Calculated properties

r²SCAN gives a (10-10)-oriented surface of GaRuHf (P-62m) (d_slab = 12.1 Å) a surface energy of 2.49 J/m².
HSE gives a (110)-oriented surface of Al2CuRu (Fm-3m) (d_slab = 6.3 Å) (remark: doubtful: it includes the strain energy of another functional's geometry) a surface energy of 1.54 J/m².